| Formula | Symmetry | Case | Functional | Remark | Defect formation energy of the +1 charge state for E_F at the valence band edge [eV] | Defect formation energy of the -1 charge state for E_F at the valence band edge [eV] | Formation energy with the Fermi level at midgap [eV] |
|---|---|---|---|---|---|---|---|
| MgZnO2 | Pmc21 | Na on Mg's site, an ordered alloy, in the growth that favours it most, with chemical potentials relative to the elements of -1.72 eV for Na and -4.85 eV for Mg | r2SCAN with HSE06 band edges | the host itself is unstable; the chemical potentials are unsure; not checked against measurements | 2.16 | 2.77 | 0.83 |